Simulation summary

PBEsol on HSE06 geometries run on hafnium dioxide in Pca2_1, #29, substitutional Sc on the Hf site complexed with substitutional Zr on the Hf site (ScHf–ZrHf), charge 0, spin 1/2, about C1 symmetry, nucleus: Zr with 7 O at 2.02 to 2.29 Å, part of the defect, 3.73 Å from the atom with the most spin (remark: the electron may be partly the host's own) finished: e²qQ/h (⁹¹Zr) = 20.4 MHz, Voronoi spin population of the atom = -0.001 electrons
r2SCAN+rVV10 run on CaMgSi2O6 glass, reaction Si-O + HF → Si-F + H-O of one molecule with one Si-O bond, at one 1.6 Å bond picked for a low transition state, with the attacked Si bonded to 4 O, and the leaving O to 1 Si and 2 Ca at angles of 94° and 134° to the bond, with the molecule beside it, before it reacts (remark: a learned potential made the glass; other bonds change too) finished: Si–O distance for the scissile bond (attacked to departing atom) = 1.60 Å, Si–F distance (attacked atom to the molecule's F) = 3.28 Å, distance between the F of the molecule and the transferred H = 1.13 Å, leaving O–transferred H separation = 3.95 Å
r2SCAN ΔSCF on r2SCAN+rVV10 geometries run on non-crystalline InGaZnO4 carrying 6.9 OH per nm² of surface, C atom (in C2H5Al; bonded to 3 H and C) of the adsorbed product of the step O-H* + O-AlEt2* → (O)2AlEt* + C2H6 (earlier: AlEt3 monomer binds at O-H and loses Et as C2H6), coverage 0.86 per nm² (remark: its lab check passed, but had no case like this; one small patch, and a learned potential made the glass; the surface is metastable, as it has a lower form; the product may have lower forms) finished: C 1s BE (vs. E_vac of the adsorbate-free surface, one-point calibration to experiment) = 288.97 eV
PBEsol ΔSCF on r2SCAN+rVV10 geometries run on Ru(0001) slab with H adatoms in threefold fcc sites at full monolayer coverage, C atom (in C8H23N2Si; bonded to 2 H, N and C; C-N 1.46 Å, C-C 1.52 Å; one of 2 alike) of reacted SiH2(NEt2)2 (turned into C8H23N2Si (with H from the slab, on Ru)), coverage 0.63 per nm² (remark: its lab check passed, but had no case like this; other products may be lower; the hole is probably overscreened in this small cell) finished: C 1s binding energy (referenced to the Fermi level, calibrated to one measured line) = 285.91 eV
HSE06 run on C in Fd-3m, In on C's site, charge 0, spin 1/2, about C3v symmetry, nucleus: In with 12 C at 1.89 to 2.61 Å, part of the defect, 1.95 Å from the atom with the most spin (remark: the isotropic part lacks core polarization) finished: indium-115 isotropic HFC constant = -364 MHz, anisotropic ¹¹⁵In hyperfine interaction constant b (A∥ = a + 2b) = 151 MHz
r2SCAN on HSE06 geometries run on alpha-Al2O3 in R-3c, S on O's site, charge +1, spin 1/2, about C2 symmetry, nucleus: O with 4 Al at 1.83 to 1.98 Å, 2.91 Å from the atom with the most spin, mean of 2 alike (remark: this charge is never the stable one) finished: Voronoi spin population of the atom = 0.013 electrons
rev-vdW-DF2 run on bare hexagonal La2O3(0001), ordered monolayer of the phosphonic acid C8H19O3P (R-PO(OH)2 → RPO3H* + H*, R = octyl, H* on a surface anion) (remark: not checked against measurements; a small difference, which magnifies errors; at one density or more, protons moved, so the layer isn't quite the equation's product; at one density or more, includes a rearrangement of the surface) finished: grafting energy per additional molecule between grafting densities of 2.99 and 3.74 nm⁻² (negative = favourable) = -3.9 eV, grafting energy per additional molecule between grafting densities of 3.74 and 4.99 nm⁻² (negative = favourable) = 0.2 eV
r2SCAN with HSE06 band edges run on B3 aluminium phosphide, Ar interstitial (Ar_i), with the pure elements as reservoirs (remark: a lower state may be missing; not checked against measurements) finished: E_form (EF at midgap) = 5.52 eV, equilibrium charge state for a mid-gap Fermi level = 0.00 e
r²SCAN run on heavily doped AlSb (F-43m) with 1.56% substitution of Al by Zn ([Zn] = 2.7×10²⁰ cm⁻³), periodic array of neutral dopants, at the undoped r2SCAN+rVV10 lattice, no spin-orbit coupling (remark: not checked against measurements) finished: cell volume times rms matrix element of the dopant potential between valence states separated by 0.44 Å⁻¹ and lying 0.16 eV from the band edge = 55 eV Å³
r²SCAN run on zinc(II) oxide, substitutional As on the O site (AsO), net spin 1 μB at charge 0 and 0 μB at charge -1 (remark: such values missed their lab check) finished: reorganisation energy λ for q = 0, starting at the q = -1 equilibrium geometry = 0.51 eV, Huang–Rhys factor on the q = 0 potential energy surface, starting from the q = -1 structure = 17, effective phonon energy at charge 0, 0/-1 configuration coordinate = 21 meV, reorganisation energy λ for q = -1, starting at the q = 0 equilibrium geometry = 0.53 eV, Huang–Rhys factor on the q = -1 potential energy surface, starting from the q = 0 structure = 18, effective phonon energy at charge -1, 0/-1 configuration coordinate = 22 meV
PBEsol run on stepped W(110) surface with a single Zn adatom at a close-packed step finished: energy change on moving from the terrace to the foot of the step = -0.575 eV
r²SCAN run on interstitial Rh solute atom in hydrogenated amorphous silicon carbonitride SiCN:H (21% H), charge -1, mean over cells' lowest sites (remark: this method missed its lab check; the glass is a bond-switching model; the guest binds to a flaw of the glass in some cells) finished: nearest-neighbor distance of Rh = 1.84 Å
RPBE on r2SCAN+rVV10 geometries run on polar o-phase (Pca21) Hf0.5Zr0.5O2 (111) layer between two grounded Rh (111) contacts, 6 cation planes thick, ordered alloy, fcc Rh strained to fit the film, abrupt single-domain model, polarization counted from cubic fluorite, with 1/2 O removed for each outermost cation at its top interface, polarized away from the top interface (remark: not checked against measurements) finished: normal component of the electric field within the film (negative if directed against the polarisation) = 2.2 MV/cm
optB88-vdW//rev-vdW-DF2 run on gas–solid reaction Ti(C6H6)2(g) + SiCl4(g) + 2 H2(g) -> TiSi(s) + 2 C6H6(g) + 4 HCl(g) (remark: this method missed its lab check, putting depositions too far uphill) finished: electronic energy of reaction = 1.71 eV, ΔrG at 200 °C, pi = 1 bar for every gas = 0.30 eV, ΔrG at 300 °C, pi = 1 bar for every gas = 0.00 eV, ΔrG at 400 °C, pi = 1 bar for every gas = -0.30 eV
HSE06 run on wurtzite AlN in P63mc, B on Al's site next to a vacancy of N, charge +2, spin 1/2, about Cs symmetry, nucleus: N with 4 Al at 1.84 to 1.91 Å, 1.84 Å from the atom with the most spin, mean of 2 alike finished: local p-channel spin population (PAW-sphere projection) = 0.019 electrons
LAK on r2SCAN geometries run on amorphous In-Zn mixed oxide with a molar In-to-Zn ratio of 1:2, In atom (bonded to 5 O; to 4 O without the defect; 2.99 Å from the defect) at an O vacancy (charge 0; the missing O was bonded to 1 In and 3 Zn; nearest metals Zn at 1.7 Å, Zn at 1.8 Å, In at 2.2 Å, Zn at 2.7 Å and In at 3.0 Å) (remark: such values missed their lab check, which had only other elements; a learned potential made the glass; it may ionize in a larger cell; includes a lasting rearrangement of the glass) finished: ¹¹⁵In NQCC (C_Q) = -286 MHz
DD-PBE0 on HSE06 geometries run on β-gallia in C2/m, #12, substitutional Ca on the Ga site complexed with substitutional Cl on the O site (CaGa–ClO), charge +2, spin 1, on the Ga site with 4 O at a mean 1.84 Å and the O site with 3 Ga at a mean 1.91 Å, about C1 symmetry, nucleus: O with 3 Ga at 1.89 to 2.04 Å, 5.38 Å from the atom with the most spin finished: isotropic hyperfine interaction with the oxygen-17 nucleus = -27.1 MHz, anisotropic ¹⁷O hyperfine coupling constant b (A∥ = a + 2b) = -44.8 MHz, CQ(¹⁷O) = -6.30 MHz, Voronoi spin population of the atom = 0.553 electrons
PBEsol run on Zr diffusion along the coincidence-site-lattice interface between Cu(111) and Al-terminated α-Al2O3(0001), matched at 13:4 surface cells, rotated by 13.9°, Al2O3 strained by -4.2% and -4.2% (remark: the same calculation in r2SCAN missed its lab check; an idealized interface; the cell's two interfaces act on each other across the thin layer) finished: energy of substitutional Zr relative to the lowest-energy Zr configuration there = 0.43 eV, energy of the Zr–vacancy complex on Cu sites above the most stable Zr configuration there = 0.00 eV
harmonic transition-state theory on optB88-vdW//rev-vdW-DF2 run on reaction Mo((CH3)3CN)2* → Mo(CH3C(CH2)(CH3)N)((CH3)3CN)* + H* on Mo/Si-terminated tetragonal MoSi2(110) (remark: the same calculation in rev-vdW-DF2 missed its lab check on barriers) finished: log10(kf/s⁻¹) at 200 °C = -3.1, log10(kf/s⁻¹) at 300 °C = -0.3, log10(kf/s⁻¹) at 400 °C = 1.6, log10 kb (s⁻¹ per site, unit coverages) at 300 °C = 0.9
r2SCAN-D4/SMD//B3LYP-D4 with no outer waters run on aqueous conversion of [Ge(C6H4O2)(H2O)] (trigonal pyramidal, singlet, ligand bound by 2 phenolic O) to [Ge(C6H4O2)] (bent, singlet, ligand bound by 2 phenolic O), balanced by liquid water; ligand, in any protonation state: catecholate (remark: not checked against measurements) finished: ΔG⦵ at 25 °C = 10.6 kJ mol⁻¹
r²SCAN run on cobalt disilicide in Fm-3m, #225, F at a vacancy trap on the Si sublattice, F next to 1 Si and 2 Co, including the vacancy's formation, F taken from F2 gas, removed Si referred to the pure element (remark: not checked against measurements) finished: energy of solution ΔE_sol (ZPE not included) = 0.47 eV, heat of solution with zero-point correction = 0.50 eV
RPBE ΔSCF on r2SCAN+rVV10 geometries run on pristine Cu(111), surface Cu atom (bonded to 9 Cu, and to Al of the adsorbate; level with the adsorbate-free surface's top heavy atom; one of 2 alike) beside the adsorbed product of the step AlCl3 → AlCl2* + Cl*, coverage 1.14 per nm² (remark: its lab check passed, but had no case like this; the product may have lower forms) finished: Cu 2p3/2 binding energy (referenced to the Fermi level, calibrated to one measured line) = 933.00 eV, Cu 2p3/2 CLS relative to the substrate component = 0.19 eV
DD-r2SCAN run on silicon, Tc substitutional (TcSi), net spin 2 μB at charge +1 and 1 μB at charge 0 (remark: such values missed their lab check) finished: vertical transition energy for radiative electron capture, initial charge state +1 = 1.02 eV, vertical photoionisation energy for hole release from charge state +1 = 0.13 eV
r2SCAN with a full core hole run on amorphous In-Ga-Zn oxide (In:Ga:Zn = 3:2:1), O atom (neighbours Ga at 1.84 Å (which has 4 O), Zn at 2.11 Å (5 O), In at 2.18 Å (6 O), In at 2.20 Å (6 O)), defect-free, quenched sample 5, 1 eV broadening, energy scale calibrated to ZnO's measured peak (remark: such values missed their lab check; a learned potential made the glass) finished: O K-edge absorption onset at a cross section of 0.25 Mb = 532.23 eV, center of mass of the O K-edge XAS spectrum between 528 and 548 eV = 538.44 eV, O K-edge XANES peak energy (peak 1 of 2) = 536.6 eV, O K-edge absorption peak energy (2nd of 2 peaks) = 541.5 eV